DFT results

Crystal	Case	Theory	Remark	Result
a free-standing (101) film of 8 cation layers cut from polar orthorhombic (Pca21) Hf0.5Zr0.5O2	polar axis c, Hf and Zr in alternate planes, at +1.5% biaxial strain, bare	one-shot HSE06 on r2SCAN+rVV10 orbitals and geometries	this method missed its lab check; it may have no barrier to the lower form; only metastable; the k-mesh can miss a band edge	ionisation potential from the bulk valence band maximum at the positively polarised face 6.45 eV; ionization energy (IE) from the bulk VBM at the face with negative polarization charge 8.09 eV
a free-standing (001) film of 6 cation layers cut from monoclinic (P21/c) ZrO2	with 2 HF taken up on each face per 27 Å² cell	one-shot HSE06 on r2SCAN+rVV10 orbitals and geometries	this method missed its lab check; sensitive to the arrangement of H; the k-mesh can miss a band edge	ionization energy from the bulk VBM averaged over both surfaces 8.08 eV
free-standing (111) slab of polar orthorhombic (Pca21) HfO<sub>2</sub> with 3 cation layers	polar axis ∥ c, double-sided H<sub>2</sub>O adsorption at 4 per 45 Å² per face	r2SCAN+rVV10	the same calculation in HSE06 missed its lab check; some molecules are loosely bound and turn easily; sensitive to the arrangement of H; the k-mesh can miss a band edge	ionisation potential from the bulk valence band maximum at the positively polarised face 5.52 eV; ionization energy (IE) from the bulk VBM at the face with negative polarization charge 7.98 eV